layered hexagonal (held flat) AlN with Sb on 16.7% of the cation sites (stress-free, one quasi-random Al40Sb8N48 cell) was studied in HSE06 on r2SCAN+rVV10 geometries (remark: this method missed its lab check), where its calculated band gap (counting any defect levels) equals 1.3 eV.
an anatase TiO$_2$ supercell of 8 formula units with 1 Y substituting for Ti and 1 F for O (lowest arrangement found, stress-free, space group Cm) was studied in DD-PBE0 on r2SCAN+rVV10 geometries (remark: not checked against measurements; functionals give different space groups), where its calculated band gap equals 3.7 eV.
Within r²SCAN, monoclinic P21/c HfO$_2$ co-doped with Gd (6.25%) and Ta (6.25%) on the cation sublattice (stress-free, one quasi-random Hf28Gd2Ta2O64 cell) (remark: not checked against measurements; 4f levels left out) is found to have a calculated band gap (counting any defect levels) of 4.1 eV.
the 180° DW on (010) in o-HfO$_2$ (Pca21) (with the tetragonal pattern kept and the polar layers in register) was studied in HSE06 on r2SCAN+rVV10 geometries (remark: not checked against measurements), where its calculated band gap (of a single domain, on the supercell's k-mesh) equals 6.1 eV, its calculated band gap (with the walls, on the supercell's k-mesh) equals 6.0 eV, its valence band edge relative to a single domain's equals 0.13 eV and its conduction band edge relative to a single domain's equals 0.03 eV.
Within r2SCAN+rVV10, the 180° domain wall parallel to (10$\bar{1}$0) in BeO (wurtzite, P6_3mc) (the zigzag inversion boundary IDB*, at -4% biaxial strain across the polar axis) (remark: not checked against measurements; small changes of the gap are unreliable) is found to have a calculated band gap (of a single domain, on the supercell's k-mesh) of 9.0 eV, a calculated band gap (with the walls, on the supercell's k-mesh) of 9.1 eV, a valence band edge relative to a single domain's of -0.03 eV and a conduction band edge relative to a single domain's of 0.00 eV.
the α-PbO$_2$-type polymorph of TiO$_2$ with 2 substitutional Ga (Ti site) and 1 O vacancy per 16 TiO$_2$ units (lowest arrangement found, stress-free, space group P1) was studied in HSE06 on r2SCAN+rVV10 geometries (remark: not checked against measurements; the α-PbO2-type cell's phonons weren't tested), where its calculated band gap equals 4.1 eV.
Within DD-PBE0 on r2SCAN+rVV10 geometries, rock-salt MgO with 8 Be for Mg in 16 formula units (lowest arrangement found, stress-free, space group P1) (remark: not checked against measurements; the rock-salt cell is probably only metastable; the rock-salt cell is far from its ideal form) is found to have a calculated band gap of 7.7 eV.
wurtzite-structure AlN containing 4.17 at.% beryllium and 4.17 at.% silicon relative to total cations (stress-free, one quasi-random Al44Be2Si2N48 cell) was studied in HSE06 (remark: this method missed its lab check), where its calculated band gap (counting any defect levels) equals 5.5 eV.
Zr-substituted perovskite SrTiO$_3$ (1 Zr on Ti sites per 4 formula units) ((110) film clamped to the lattice of SrRuO3, space group P1) was studied in HSE06 on r2SCAN+rVV10 geometries (remark: not checked against measurements; for one orientation of the dopants), where its calculated band gap equals 3.8 eV.
Within HSE06 on r2SCAN+rVV10 geometries, m-ZrO$_2$ (space group P21/c) with substitutional Al at 3.12% and Y at 3.12% of cation sites plus charge-compensating vacancies at 1.56% of O sites (stress-free, one quasi-random Zr30AlYO63 cell) (remark: not checked against measurements) is found to have a calculated band gap (counting any defect levels) of 5.2 eV.
Si-doped orthorhombic Pbcn HfO$_2$ with 6.25% of cation sites doped (clamped to the polar phase's (001) plane at -3% biaxial strain, in its own lowest orientation, one quasi-random Hf30Si2O64 cell) was studied in r2SCAN+rVV10 (remark: not checked against measurements), where its calculated band gap (counting any defect levels) equals 5.1 eV.
ZrO$_2$ (polar orthorhombic, No. 29) doped with La and Nb on 6.25% and 6.25% of the cation sites respectively ((001) film at +2% biaxial strain, one quasi-random Zr28La2Nb2O64 cell) was studied in PBEsol (remark: not checked against measurements), where its calculated band gap (counting any defect levels) equals 3.2 eV.